barium magnesium arsenide (Ba$_3$Mg$_2$As$_4$) (C2/m, no. 12), (010) face, terminated by Ba$_3$Mg$_2$As$_4$ over Ba$_3$Mg$_2$As$_4$ by r2SCAN+rVV10 => E$_{surf}$ 0.92 J m-2
VPd2 (Immm), (011) surface, ending in Pd over V by r²SCAN => E$_{surf}$ 2.17 J m-2
iron titanium tantalum oxide (FeTiTaO$_6$) (P4$_2$nm, no. 102), (100) face, terminated by 3 O over FeTiTa by r2SCAN+U => E$_{surf}$ 1.13 J m-2
Mg4Ag3 (I4/mmm), (001) surface, ending in Mg over Ag by r²SCAN => E$_{surf}$ 0.77 J m-2
MgIn$_2$O$_4$ (magnesium indate) (P4$_1$22, no. 91), (001) face, terminated by a half layer of In over O, MgInO$_3$, In, MgInO$_3$, O, In and MgInO$_4$ by r²SCAN => E$_{surf}$ 1.43 J m-2
ZnSO$_4$ (anhydrous zinc sulfate) (Cmcm, no. 63), (112) face, terminated by O over O and O by r²SCAN => E$_{surf}$ 0.39 J m-2
CrN$_2$ (chromium dinitride) (P6$_3$/mmc, no. 194), (0001) face, terminated by N over Cr by r²SCAN => E$_{surf}$ 3.23 J m-2
johachidolite (CaAlB$_3$O$_7$), (110) face, terminated by a half layer of BO over O by r²SCAN => E$_{surf}$ 1.40 J m-2